DFT results

HSE06 hybrid DFT run on self-trapped holes (a peroxide at charge +2) in amorphous In-Ga-Zn oxide (In:Ga:Zn = 2:3:1) (remark: a learned potential made the glass; not checked against measurements, and a related check on crystals missed) finished: standard deviation of the (+2/0) charge transition level across sites at the top of the valence band = 0.25 eV, SD of ε(+2/0) − E_VBM over sites at the valence band top = 0.19 eV